DFT results

| crystal | space group | case | functional | remark | result |
|---|---|---|---|---|---|
| gallium nitride | - | missing Ga atom, net magnetization 2 μB (q = -1), 1 μB (q = -2) | DFT-r2SCAN | such values missed their lab check | free-to-bound emission linewidth at 0 K (electron capture in charge state -1) 0.31 eV; photoluminescence linewidth at 0 K for recombination of a valence-band hole with the defect in charge state -2 0.30 eV |
| monoclinic hafnia | - | F–vacancy complex (F_O–V_O), at O sites with 3 Hf neighbors (average 2.08 Å) and 3 Hf neighbors (average 2.08 Å), spin moment 0 μB in the +3 charge state and 1 μB in the +2 charge state | HISS | the pair isn't bound at some charges; such values missed their lab check | free-to-bound emission linewidth at 0 K (electron capture in charge state +3) 0.52 eV |
| diamond-cubic Ge | Fd-3m | Nb on Ge's site, net spin 1 μB at charge 0 and 2 μB at charge -1 | DD-r2SCAN | such values missed their lab check | free-to-bound emission linewidth at 0 K (electron capture in charge state 0) 0.05 eV |
| 4H-silicon carbide | - | carbon divacancy (V_C–V_C), on two quasi-cubic C lattice sites, total spin moment 0 μB in the 0 charge state and 1 μB in the -1 charge state | HISS | such values missed their lab check | free-to-bound emission linewidth at 0 K (electron capture in charge state 0) 0.35 eV; photoluminescence linewidth at 0 K for recombination of a valence-band hole with the defect in charge state -1 0.39 eV |